Q: What does DD-PBE0 on HSE06 geometries give for the $\mathrm{v_{Ga}}$–$\mathrm{W_{In}}$ center in InGaZnO$_4$ (P2/m) (Ga and Zn ordered in rows, charge +2, spin 1, on the In site with 6 O at a mean 2.19 Å, about C1 symmetry, nucleus: W with 7 O at 1.79 to 2.44 Å, part of the defect, 4.5 Å from the atom with the most spin)?
A: The integrated spin magnetization in the atom's Voronoi volume is 0.000 electrons.